crystal; space group; system; theory; remark; result
PdPt2SbTe; P21/m, monoclinic; -; PET-OMat-S (machine-learned potential); without LO-TO splitting; maximum zone-center phonon frequency (no LO-TO splitting) 183 cm⁻¹
Mn2Ni3; R-3m, rhombohedral; -; PET-OMat-S (machine-learned potential); -; bulk elastic modulus 191 GPa
TiMoPd4; C2/m, monoclinic; -; r²SCAN; -; cell volume per atom 14.9 A^3/atom
Ca2NiAu3Ga4; P-4m2, tetragonal; -; MACE-MPA-0 (machine-learned potential); without LO-TO splitting; maximum zone-center phonon frequency (no LO-TO splitting) 204 cm⁻¹
TiMoRu2; P4/mmm; +1.6% biaxial strain in the (100) plane; GGA-PBEsol; doubtful: the average over energy may be far from the value at the Fermi level itself, and can even change the other way; N(E) within ~0.2 eV of EF 0.768 states/eV per atom
PtTi2Se2Te4; P-6m2, hexagonal; -; r2SCAN+rVV10; -; "ρ_calc 6.634 g/cm3; mean nearest-neighbor separation 2.707 Å; lattice parameter a 3.736 Å; lattice parameter c 19.86 Å; average distance from the Ti site to its 6 nearest neighbors 2.784 Å"
Pb3ZrTiRuO9; Amm2, orthorhombic; -; MACE-MPA-0 (machine-learned potential); -; cell volume per atom 13.7 A^3/atom
BaPbSc4O8; F-43m, cubic; -; SevenNet-0 (machine-learned potential); -; lowest ω_opt(Γ) (< 0 if imaginary) 92.18 cm⁻¹
PdAl2; Fm-3m, cubic; biaxial ε∥ = -1%, (110) plane; HSE12s; -; cell volume per atom 16.9 A^3/atom
TiNb3Ga4; Pmm2, orthorhombic; -; rev-vdW-DF2; -; N(E) within ~0.2 eV of EF 0.411 states/eV per atom
FeBi2; I4/mcm; spins up-up-down-down; OFR2; doubtful; total energy with respect to the ferromagnetically initialised state 103.9 meV per Fe atom
Ca2Co2CuO5; Amm2; +2% biaxial strain in the (001) plane, other dimensions held; GGA-PBEsol; -; "largest local spin magnetic moment μ_spin 1.687 μB; total energy per atom referenced to zero strain 5.865 meV atom⁻¹; average in-plane stress (tensile positive) 4.136 GPa"
CoPd3Ge2; P3m1, trigonal; in the unit cell of CoNi3Ge2; OFR2; -; N(E) within ~0.4 eV of EF 0.462 states/eV per atom
Cu2HgSiSe4; I-42m; -; WC; -; "stiffness matrix element C44 29.92 GPa; ν_VRH 0.373; polycrystalline longitudinal sound velocity 4.068 km/s; shear sound speed (polycrystalline) 1.833 km/s; Debye temperature from elastic constants 218.7 K"
BaAgSbO4; P-42c; -; TASK; -; calculated minimum direct band gap 2.818 eV
In2AlSb3; I4/mmm, tetragonal; uniaxially strained by +3% along [110]; GGA-PBEsol; -; "N(E) within ~0.2 eV of EF 0.587 states/eV per atom; total energy per atom referenced to zero strain 6.804 meV atom⁻¹; uniaxial tensile stress (negative in compression) 2.669 GPa"